First-principles data

When an O vacancy with added NH near the interface of amorphous HfO2 on monolayer WS2 (1.1 Å into the amorphous HfO2 from interface 1) is calculated with r²SCAN+rVV10 (remark: one site in one model; a metastable level in HSE06; the passivant doesn't stay bonded at the defect; the same calculation in HSE06 missed its lab check), the transition level above valence band of monolayer WS2 (+2/+1) is 0.98 eV.